First-principles data

DFT (r2SCAN) run on Cu [Fm-3m], pair of substitutional manganese atoms on the Cu sublattice, separated by 2.58 Å in a supercell with 108 lattice sites, nominal site-to-site distance 2.53 Å, 4 host atoms adjacent to both, local moments oppositely aligned finished: change in relaxation volume upon pair formation = -0.5 Å^3, maximum displacement d_max of the host atoms = 0.05 Å, q_Bader(Mn) = 0.66 e, minimum Mn-Cu distance = 2.55 Å, distance of the manganese atom from its nominal lattice position = 0.02 Å